DFT results

r²SCAN+rVV10 predicts that an Y2MoO6(010) [C2/c]/BeO(10-10) [P6_3mc] junction has an ideal work of separation (W_sep) of 1.22 J m⁻², a shortest film–substrate distance of 1.60 Å and an interface dipole of -0.71 eV.
r²SCAN+rVV10 predicts that a Ba2MgWO6(100) [Fm-3m]/Ba3In2O6(001) [I4/mmm] junction has an ideal work of separation (W_sep) of 2.67 J m⁻², a shortest film–substrate distance of 1.93 Å and an interface dipole of 1.37 eV.
r²SCAN with HSE06 band edges predicts that ZrSi on GaP(001) (remark: this method failed a lab check: a barrier's change between two contacts on one III–V crystal; this method failed a lab check: a barrier's change between two nitrides or other such compounds on Si or Ge) has a Schottky barrier height for electrons of 1.05 eV and a Schottky barrier height for holes of 1.19 eV.
r²SCAN gives TiSi2 on Ga2AsSb(001) an interface energy E_int of 1.22 J m⁻².
r²SCAN with hybrid band edges gives 4H-SiC covered by a-La0.7Zn0.3O1.35 (remark: a learned potential made the glass) a valence band discontinuity ΔEv (positive if higher in the semiconductor) of 1.798 eV.
r²SCAN+rVV10 with HSE06 band edges gives the CdSe(0001)A [P6_3mc]/Al5C3N(0001) [P6_3/mmc] heterointerface a valence band discontinuity ΔEv (positive if higher in the film) of -0.06 eV and a conduction band discontinuity ΔEc (positive if higher in the film) of -0.90 eV.
r²SCAN+rVV10 with HSE06 band edges gives P-3m1 PtS2(0001) on R-3m TlBiS2(0001) a valence band discontinuity ΔEv (positive if higher in the film) of -1.09 eV.
r²SCAN+rVV10 predicts that a film of In(101) on Li3PO4(010) has an interface distance d_int of 2.90 Å.
r²SCAN predicts that the HfMo2–c-BN(001) interface has an interface energy E_int of 3.19 J m⁻².
r²SCAN+rVV10 predicts that P41212 Ti5Si4(001) on P4/mmm K2PdCl4(001) has a shortest film–substrate distance of 2.34 Å and an interface dipole of 1.36 eV.
r²SCAN+rVV10 predicts that R-3c Ti2O3(0001) on F-43m GaSb(111)A (remark: this method failed a lab check: work of separation) has an ideal work of separation (W_sep) of 1.31 J m⁻².
r²SCAN gives a-SiO2 with a Pt3Ga metal gate (remark: a learned potential made the glass) an effective work function of the metal on the dielectric of 4.861 eV, a metal work function after separation from the dielectric of 5.058 eV and an unrelaxed interfacial separation energy per unit area of 0.232 J m⁻².
r²SCAN+rVV10 with HSE06 band edges gives the SrTiO3(110) [Pm-3m]/RuSb2(110) [Pnnm] heterointerface a valence band discontinuity ΔEv (positive if higher in the film) of -2.62 eV and a conduction band discontinuity ΔEc (positive if higher in the film) of 0.19 eV.
r²SCAN+rVV10 predicts that a ZnTe(110) [F-43m]/KLuS2(10-14) [R-3m] junction has an ideal work of separation (W_sep) of 0.39 J m⁻², a shortest film–substrate distance of 2.39 Å and an interface dipole of 1.15 eV.
r²SCAN+rVV10 with HSE06 band edges predicts that the LiCoO2(0001) [R-3m]/Mg2Sn(111) [Fm-3m] heterointerface has a valence band discontinuity ΔEv (positive if higher in the film) of -3.91 eV and a conduction band discontinuity ΔEc (positive if higher in the film) of 0.30 eV.
r²SCAN+rVV10 gives a Ta(100) [Im-3m]/TiC(100) [Fm-3m] junction an ideal work of separation (W_sep) of 3.57 J m⁻², a shortest film–substrate distance of 2.20 Å and a work function of the film minus that of the substrate of -0.82 eV.
r²SCAN+rVV10 gives a film of Ni(001) on Sn-terminated CaSnO3(010) (remark: this method failed a lab check: a work of adhesion's change between two substrates) a separation work of 2.36 J m⁻², a work of adhesion (lesser of the work of separation and twice the metal surface energy) of 2.36 J m⁻² and a Young's contact angle of 101 degrees.
r²SCAN+rVV10 predicts that a Nb3Sn(100) [Pm-3n]/Bi2MoO6(100) [Pca2_1] junction has a shortest film–substrate distance of 1.94 Å and an interface dipole of -1.09 eV.
r²SCAN+rVV10 with HSE06 band edges predicts that the K2Se3(010) [Cmc2_1]/Cu3TaS4(100) [P-43m] heterointerface has a valence band discontinuity ΔEv (positive if higher in the film) of 0.79 eV and a conduction band discontinuity ΔEc (positive if higher in the film) of -0.57 eV.
r²SCAN+rVV10 with HSE06 band edges gives the LaInO3(110) [Pnma]/AgCoO2(0001) [P6_3/mmc] heterointerface a valence band discontinuity ΔEv (positive if higher in the film) of -0.89 eV and a conduction band discontinuity ΔEc (positive if higher in the film) of 0.67 eV.
r²SCAN predicts that ZrAs on AlN(0001) has an interface energy E_int of 2.15 J m⁻².
HSE06 with spin–orbit coupling gives CdSe0.75Te0.25/Hg0.3125Mg0.6875Se0.1875Te0.8125 on MgS0.125Te0.875(001) a conduction band discontinuity ΔEc (positive if higher in the second layer) of 0.505 eV, a valence band discontinuity ΔEv (positive if higher in the first layer) of -0.033 eV, a theoretical Eg(first layer) of 1.111 eV and a theoretical Eg(second layer) of 1.583 eV.
r²SCAN predicts that a-ZrO2 with a largely disordered Sc3Cd metal gate, with 2 O/nm² at the interface (remark: a learned potential made the glass; this method failed its lab check) has an effective work function of the metal on the dielectric of 3.418 eV.
r²SCAN+rVV10 predicts that a Nb2GaC(0001) [P6_3/mmc]/Ru(0001) [P6_3/mmc] junction has an ideal work of separation (W_sep) of 5.82 J m⁻², a shortest film–substrate distance of 2.54 Å and a work function of the film minus that of the substrate of -0.35 eV.